DFT results

r2SCAN predicts that a Ga atom (bonded to 3 O and 1 H; to 4 O without the defect; 1.58 Å from the defect) at an O vacancy holding one H (charge +1; as H on metal; the missing O was bonded to 1 Ga and 2 Zn; nearest metals Ga at 1.6 Å, Zn at 2.0 Å, Zn at 2.1 Å, Zn at 3.4 Å and Ga at 3.6 Å) in amorphous InGaZnO4 of low density (5.24 g/cm³) (remark: such values missed their lab check; a learned potential made the glass) has a gallium-71 quadrupolar coupling C_Q of 22.0 MHz and an electric-field-gradient (EFG) asymmetry η of 0.45.